Simulation summary

r2SCAN run on Sc3Zr2TiCo6 [Cmmm], +2.4% biaxial strain in the (001) plane, other dimensions held (remark: doubtful) finished: net magnetic moment μ = 0.29 Bohr magnetons per atom
r2SCAN run on hexagonal Co6ZnGaGe4 [P6/mmm] finished: net magnetic moment μ = 0.26 Bohr magnetons per atom
PBEsol+SOC run on tetragonal FePtNi [I4mm] finished: net magnetic moment μ = 1.22 Bohr magnetons per atom
PBEsol+SOC run on orthorhombic Y2MnCo2 [Immm] finished: net magnetic moment μ = 0.59 Bohr magnetons per atom